First-principles data

Q: What does rev-vdW-DF2 give for Rh5 on F-terminated α-Al2O3(0001) (bridging F density 15.3 nm⁻²) (no chemical reaction with the support) (remark: the same calculation in r2SCAN+rVV10 missed its lab check; the flat form isn't level)?
A: The energy of the heaped or upright form less the flat-lying form is -1.12 eV.